Calculated properties

crystal; symmetry; system; functional; remark; result
substitutionally C-doped InAlP2 (P-4m2, 3.12% of P sites, 6.8×10²⁰ cm⁻³); -; long-range-ordered alloy, regularly spaced neutral dopants, constrained to the pristine r2SCAN cell, no SO coupling; TASK on r²SCAN geometries; not checked against measurements; Ω_cell × rms hole–dopant matrix element Mkk′ for k and k′ 0.55 Å⁻¹ apart at 0.19 eV from the band edge 30 eV Å³
Ni2Al3; P-3m1; lithium-for-nickel substitution, chemical potentials bounded by the elemental phases or spontaneous vacancy formation, competing compounds not considered; r2SCAN; not checked against measurements; "dissolution energy of Li from bulk Li (Ni-rich) 1.67 eV; dissolution energy of Li from bulk Li (Al-rich) 0.08 eV"
beta-Ga2O3; C2/m; silicon-for-oxygen substitution, 4i Wyckoff site, 3 Ga neighbours, mean distance 1.87 Å, chemical potentials set to the elemental phases; HSE06; "a lower state may be missing; not checked against measurements"; "defect formation energy at the valence band maximum (q = +4) -5.99 eV; defect formation energy at the valence band maximum (q = +2) 0.45 eV; defect formation energy at the valence band maximum (q = 0) 7.14 eV"
amorphous In-Ga-Zn oxide (In:Ga:Zn = 4:1:1); -; O atom (bonded to 2 In and 2 Zn at 1.96 to 2.24 Å), defect-free, quenched sample 6; LAK on r²SCAN geometries; "such values missed their lab check; a learned potential made the glass"; ¹⁷O quadrupolar coupling constant C_Q -0.87 MHz
(0001) surface of ruthenium with every fcc hollow occupied by one hydrogen atom; -; "C atom (in C4H9O; bonded to 2 H and 2 C; one of 2 alike) of reacted butanal (turned into C4H9O (with H from the slab, on Ru)), surface coverage 0.99 nm⁻²"; r²SCAN ΔSCF on r²SCAN+rVV10 geometries; "not checked against measurements; other products may be lower"; initial-state part of the C 1s shift (relative to C bonded to 2 H and 2 C in gaseous butanal, a mean over 2 such atoms, after adding the adsorbate-free surface's work function) 0.25 eV
uncovered Ge(100)-p(2×2) with buckled surface dimers; -; reaction Zr(NMe2)4 → Zr(NMe2)3* + NMe2* (dissociative adsorption), 1.28 nm² slab cell; rev-vdW-DF2//r²SCAN+rVV10; not checked against measurements; "adsorption energy before reaction (negative if bound) -2.41 eV; product energy referenced to the separated reactants -1.98 eV; E(product, best site found) − E(separated reactants) -2.15 eV"
the third intermediate in the aqueous cleavage of the Ge-O bond of Ge(OH)3-OGe(OH)3 (a cluster model of GeO2) by water; -; "4 further explicit waters, in pure water, associative path; at this point: adduct"; ωB97M-V/SMD//B3LYP-D4; -; "bond order (Wiberg) of the Ge–O linkage to the departing fragment 0.33; intrinsic atomic orbital (IAO) charge on the Ge center 1.74 e; IAO charge q(O) of the leaving atom -0.81 e"
thermal ALD cycle PtF6/purge/HI/purge/H2/purge for Pt growth on Pt(111); -; doses: 10 Pa for 2 s then 100 Pa for 10 s then 100 Pa for 10 s, with 5 s purges; a mean-field microkinetic model on r²SCAN+rVV10//rev-vdW-DF2 (worse than guessing on published processes); "this model missed its lab check; no growth of Pt; that may be false, as this functional puts deposition too far uphill"; net GPC (Pt, 300 °C) 0.00 atoms/nm²
bixbyite In2O3; Ia-3; F on O's site next to Zn on In's site, in its lowest form at each charge; r2SCAN; not checked against measurements; "E(+1/0) - E_VBM 0.21 eV; rate of change with pressure of ET − EV for the (+1/0) level 4 meV/GPa; pressure coefficient of the depth of the (+1/0) charge transition level below the conduction band edge 30 meV/GPa"
the transition state of the gas-phase ligand exchange AlF3 + BBr3 → AlBrF2 + BBr2F; -; singlet path, step 2 of 2; ωB97X-D3(BJ); -; "boron–fluorine distance for the bond that the reaction forms 1.45 angstrom; Mayer bond order for the boron–fluorine bond established in the course of the reaction 0.80"
bare Mo(110) slab; -; "Br atom (bonded to Ti, and to 2 Mo of the surface; one of 2 alike) of intact adsorbed TiBr4, surface coverage 0.89 nm⁻²"; RPBE ΔSCF on r²SCAN+rVV10 geometries; "its lab check passed, but had no case like this; partly dissociated, with a bond stretched by over 18%; at best metastable, as a reacted form is lower"; Br 3d5/2 core-level binding energy (CLBE, Fermi-level reference, aligned to one measured peak) 69.77 eV
alpha-cristobalite SiO2 (101) surface carrying 4.9 × 10¹⁴ single silanols/cm²; -; "band of the bend of OH bonded to Si (mixed with the Si-O stretch of OH bonded to Si; motion of the slab's own bonds; 3 modes per cell) at the reacting site after the step O-H* + HfBr4 → O-HfBr3* + HBr, lateral cell size 1.6 nm²"; r²SCAN+rVV10; "the product may have lower forms; less sure, as it couples to atoms that were held"; contrib. of named motion to band 65 %
4H-SiC; P63mc; F on C's site next to vanadium (V, which isn't a vacancy) on Si's site, 4H polytype, charge +1, spin 3/2, on the hexagonal site of C and the quasi-cubic site of Si, about C1 symmetry, nucleus: Si with 4 C at 1.85 to 1.89 Å, 3.08 Å from the atom with the most spin; HSE06; "this charge is never the stable one; a state with opposed spins is lower; the ground state is unsure; the isotropic part lacks core polarization"; "²⁹Si principal hyperfine coupling constant (smallest in magnitude) -19.0 MHz; ²⁹Si A-tensor principal component of second-largest magnitude -19.4 MHz; ²⁹Si principal hyperfine coupling constant of largest magnitude -21.3 MHz"
hydroxylated anatase TiO2(001), with 4.7 terminal OH per nm²; -; N atom (bonded to C and N, and to Ti of the surface) of intact adsorbed 1,2,4-triazole, coverage 0.78 per nm²; PBEsol ΔSCF on r²SCAN+rVV10 geometries; the real surface's full reconstruction is left out; binding energy Eb of the nitrogen 1s level with respect to the vacuum level of the surface without adsorbates (calibrated to one measured line) 405.80 eV
surface reaction HCOO_ads → CO2_ads + H_ads on single-crystal Rh(100); -; -; r²SCAN+rVV10//rev-vdW-DF2; not checked against measurements; ΔE_rxn (species adsorbed separately) -0.16 eV
substitutional Ta on the Ir site in amorphous Ir45Ta55; -; mean of the per-site values; RPBE on r²SCAN geometries; "not checked against measurements; a learned potential made the glass; only 2 sites gave a value"; substitution energy relative to bulk Ta and bulk Ir 0.90 eV
NiSi; Pnma; phosphorus hopping between interstitial positions, parallel to [010], the direction of highest diffusivity, in 1 bar PH3 + 1 bar H2, treated as a dilute solid solution with no compound phases, at equilibrium P replaces one Si and pushes it off its site; r²SCAN + harmonic transition-state theory; "not checked against measurements; the lowest interstitial has a host atom off its site, which may take a high barrier to reach; in the undisturbed crystal it would dissolve less, bind to vacancies much more strongly and perhaps move faster; one saddle of the network is mostly a move of host atoms, with an assumed prefactor; reaching this path from the most stable site may cost more"; "log₁₀ of the permeability Φ (atoms m⁻¹ s⁻¹) at 100 °C -36.0; log₁₀ of the permeability Φ (atoms m⁻¹ s⁻¹) at 400 °C -9.9; log₁₀ of the permeability Φ (atoms m⁻¹ s⁻¹) at 800 °C 2.4"
initially bare Cu(111), then modified (added N: 13.7 per nm²); -; recoil ejection of N from the surface, kick along the outward normal to the N atom, which has 4 N-Cu bonds to the surface and is outermost, 0.66 nm² cell at 0 K, one trajectory after a recoil of 6.271 eV; r²SCAN molecular dynamics; may be off, as the trajectory didn't conserve energy well; N height change z(93.74 fs) − z(0) 3.52 angstrom
an O vacancy with added NH near the interface of amorphous Al2O3 on amorphous SiO2; -; 1.2 Å into the amorphous Al2O3 from interface 1; HISS; "one site in one model; a nearby site is lower; a lower state of another sort isn't counted; includes a wider rearrangement of the stack; a lower structure may be missing; the passivant doesn't stay bonded at the defect; not checked against measurements"; "passivation energy E_pass with N2 and H2 molecules as atom reservoirs, negative for exothermic, at mid-gap EF of amorphous Al2O3 -1.55 eV; energy change on passivating with NH3 and liberating H2 (negative if exothermic), EF at mid-gap of amorphous Al2O3 -0.32 eV"
clean monoclinic ZrO2(001); -; ordered monolayer of the amine C10H6F17N (R-NH2 → RNH2*, R = 1H,1H,2H,2H-perfluorodecyl), molecules packed at 1.86 per nm², 1 to a cell; rev-vdW-DF2; this kind of calculation missed its lab check; monolayer thickness (top atom of the uncoated surface to top atom of the molecules, excluding H) 8.2 angstrom
reaction Co(acac)2* → Co(CH3C(O)CHC(CH2)O)(acac)* + H* on Co/Si-terminated CoSi(100) precovered with 5.1 CH3 per nm²; -; 1.56 nm² cell, acac: acetylacetonate; RPBE//rev-vdW-DF2; it binds differently on the clean surface; change in apparent activation energy relative to the clean surface, both measured from the gas phase 2.73 eV
CH3OH(ads) → CH3O(ads) + H(ads) on Ir(111) at a CO precoverage of 3.9 nm⁻²; -; simulation cell of 1.03 nm² in the surface plane; rev-vdW-DF2; not checked against measurements; ΔE_rxn (species adsorbed separately) 0.30 eV
alpha-Al2O3; -; chromium-for-aluminum substitution, charge +1, spin 1, about C1 symmetry, nucleus: Al with 6 O at 1.85 to 1.96 Å, 3.26 Å from the atom with the most spin, mean of 2 alike; r²SCAN on HSE06 geometries; -; "²⁷Al quadrupolar coupling constant -1.64 MHz; ∫(ρ↑ − ρ↓) dV over the atom's Voronoi cell 0.003 electrons"
exchange reaction WH2(O)Cl2(g) + SiH4(g) → WH3(O)Cl(g) + SiH3Cl(g); -; -; ωB97M-V//ωB97X-D3(BJ) (ωB97X-V for some structures); not checked against measurements; enthalpic barrier at 298 K from infinitely separated reactants along the singlet reaction path 72.7 kJ/mol